{"formula": "a-In–Ga–Zn–O with cation ratio In:Ga:Zn = 1:1:4", "case": "O atom (bonded to 3 Zn at 1.89 to 1.95 Å), defect-free, quenched sample 6", "xc": "LAK on r²SCAN geometries", "remark": "such values missed their lab check; a learned potential made the glass", "¹⁷O quadrupole coupling C_Q (eQV_zz/h) [MHz]": 4.48}
{"formula": "thermal atomic layer deposition of copper on Cu(111) from Cu(hfac)(cod) and Al(CH3)3, dosed in that order", "case": "doses: 10 Pa for 2 s then 100 Pa for 10 s, with 5 s purges, cod: 1,5-cyclooctadiene, hfac: hexafluoroacetylacetonate", "xc": "a mean-field microkinetic model on rev-vdW-DF2 (worse than guessing on published processes)", "remark": "this model missed its lab check; the precursor already loosens a ligand as it lands; the model has no sink for the precursor's carbon, so any that stays limits growth; self-limited growth, with solid C favoured", "net Cu deposition per ALD cycle at 200 °C [atoms/nm²]": 0.70, "net Cu deposition per ALD cycle at 300 °C [atoms/nm²]": 3.1}
{"formula": "Ga-Zn-O in the amorphous phase (Ga:Zn at. ratio 1:1)", "case": "O atom (bonded to 2 Ga and 2 Zn at 1.90 to 2.14 Å), defect-free, quenched sample 7", "xc": "r²SCAN with semicore states", "remark": "such values missed their lab check; a learned potential made the glass", "¹⁷O quadrupole coupling C_Q (eQV_zz/h) [MHz]": 2.63}
{"formula": "SiH2Cl2* → SiHCl2* + H* on Co/Si-terminated CoSi(100) with 3.2 Me-amd per nm²", "case": "1.56 nm² cell, Me-amd: N,N'-dimethylacetamidinate", "xc": "RPBE//rev-vdW-DF2", "remark": "the layer has a lower arrangement that the search missed; any barrier to entering the layer is left out; only an estimate, as no saddle converged", "transition-state energy referenced to the vapour-phase reactant [eV]": 1.38}
{"formula": "monoclinic ZrO2", "sg": "P21/c", "case": "Ru on Zr's site, charge 0, spin 1, about C1 symmetry, nucleus: Ru with 6 O at 1.89 to 2.17 Å, part of the defect and with the most spin", "xc": "DD-PBE0 on HSE06 geometries", "remark": "not checked against measurements", "¹⁰¹Ru NQCC (eQV_zz/h) [MHz]": 180}
{"formula": "gas-phase ion-pair formation e⁻ + La(NH2)(NMe2)2 → La(NMe2)2⁺ + NH2⁻ + e⁻", "xc": "r²SCAN-D4//ωB97X-D3(BJ)", "remark": "not checked against measurements", "thermochemical reaction threshold ΔE(0 K) [eV]": 7.84}
{"formula": "magnesia", "case": "N–vacancy complex (N_O–V_Mg), charge 0, spin 1/2, about Cs symmetry, nucleus: Mg with 5 O at 2.00 to 2.15 Å, 2.55 Å from the atom with the most spin", "xc": "PBEsol on HSE06 geometries", "remark": "this charge is never the stable one", "C_Q(²⁵Mg) [MHz]": 9.88, "spin density integrated over the atom's Voronoi cell [electrons]": 0.006}
{"formula": "amorphous In-Ga-Zn oxide (In:Ga:Zn = 4:1:1)", "case": "In atom (bonded to 6 O at 2.12 to 2.41 Å), defect-free, quenched sample 7", "xc": "LAK on r²SCAN geometries", "remark": "such values missed their lab check, which had only other elements; a learned potential made the glass", "C_Q (e²qQ/h) of ¹¹⁵In [MHz]": 136}
{"formula": "cobalt monoaluminide(211) surface", "sg": "Pm-3m", "case": "16.1 Å slab, with a stepped cut in a cell of 4.88 × 7.98 Å, for the Al atom 2.13 Å below the outermost atom", "xc": "DFT (r2SCAN)", "QTAIM atomic charge [e]": 1.80, "shortest Al-Co interatomic distance [angstrom]": 2.414}
{"formula": "hafnium zirconate", "sg": "Pc", "case": "Si–O complex (Si_Hf–O_i), polar orthorhombic phase, Hf and Zr in alternate (001) planes, charge -1, spin 1/2, about C1 symmetry, nucleus: Zr with 8 O at 2.13 to 2.45 Å, 2.29 Å from the atom with the most spin", "xc": "hybrid DFT (HSE06)", "remark": "this charge is never the stable one", "quadrupolar coupling constant of ⁹¹Zr [MHz]": -34.3, "η": 0.57, "spin density integrated over the atom's Voronoi cell [electrons]": -0.012, "l = 0 projected spin population in the atom's PAW sphere [electrons]": -0.003, "local p-channel spin population (PAW-sphere projection) [electrons]": -0.001, "atomic d spin population ρ_d (PAW sphere) [electrons]": -0.008}
{"formula": "aqueous-phase rupture of the Si-H bond of the Si model SiH2(SiH3)-H by HF2⁻ accompanied by NH4⁺", "case": "3 further explicit waters, etchant at 1 mol/L, its parts already together, associative path", "xc": "PBE0-D3(BJ)/SMD//B3LYP-D4", "remark": "this method missed its lab check", "Gibbs free energy barrier at 25 °C (largest rise from the reactants or any preceding minimum) [kJ mol⁻¹]": 72.0, "per-bond log10 TST rate (rate in s⁻¹) for 1 M preassociated etchant at T = 25 °C": 0.2}
{"formula": "reaction H2O* + O* → 2 OH* on Ru/Si-terminated CsCl-type RuSi(110) precovered with 14.4 Si per nm²", "case": "0.97 nm² cell", "xc": "RPBE//rev-vdW-DF2", "remark": "the surface itself rearranges", "activation barrier with respect to the separately adsorbed reactants [eV]": 0.62}
{"formula": "transition state of the gas-phase abstraction Co(Me-amd)2 + OH → Co(CH3NC(CH2)NCH3)(Me-amd) + H2O", "case": "quintet path; Me-amd: N,N'-dimethylacetamidinate", "xc": "ωB97X-D3(BJ)", "modulus of the imaginary frequency ω‡ [1/cm]": 1015, "Co–O distance for the extra bond between the two reactants [angstrom]": 2.01, "Mayer bond order of the additional Co–O bond between the two reactants": 0.48, "Hirshfeld fragment charge (first reactant) [e]": 0.13, "net spin population on the first reactant fragment": 3.91}
{"formula": "amorphous In-Ga oxide (In:Ga = 1:5)", "case": "O atom (bonded to 2 In and 1 Ga at 1.88 to 2.15 Å), defect-free, quenched sample 3", "xc": "LAK on r²SCAN geometries", "remark": "such values missed their lab check; a learned potential made the glass", "¹⁷O quadrupole coupling C_Q (eQV_zz/h) [MHz]": 5.03}
{"formula": "the reaction SiH4* → SiH3* + H* on Ni/Si-terminated NiSi(111) precovered with 1.9 dmap per nm²", "case": "1.54 nm² cell, dmap: 1-dimethylamino-2-propoxide", "xc": "harmonic transition-state theory on RPBE//rev-vdW-DF2", "remark": "the layer rearranges into a lower form than its reference; the layer has a lower arrangement that the search missed", "log10 of the backward rate constant in site⁻¹ s⁻¹ at 300 °C and unit coverages": -0.5}
{"formula": "wet-etch step in which aqueous H2O2 breaks the Mo-O bond of the MoO3 cluster model MoO2(OH)-OMoO2OH while keeping its own O-O bond", "case": "3 further explicit waters, etchant at 1 mol/L, a path on which the metal first binds the new group", "xc": "ωB97M-V/SMD//B3LYP-D4", "remark": "this method missed its lab check; includes the metal's uptake of water; the metal may hold too few waters; forms with a further bridge, which can be much lower, were left out", "free energy of the pre-reaction complex with respect to the isolated reactants at 25 °C [kJ mol⁻¹]": -0.8, "Gibbs free energy change at 25 °C from the separated reactants to transition state 1 (Mo-O bond-forming step) [kJ mol⁻¹]": 18.4, "ΔG(INT1) at 25 °C relative to separated reactants (scissile bond intact, incoming non-water ligand coordinated to the metal) [kJ mol⁻¹]": 4.2, "G(INT2) − G(separated reactants) at 25 °C (bond intact, new non-aqua ligand on the metal) [kJ mol⁻¹]": -11.9, "relative Gibbs energy of the third transition state (hydrogen transfer, 25 °C, separated reactants = 0) [kJ mol⁻¹]": 21.2}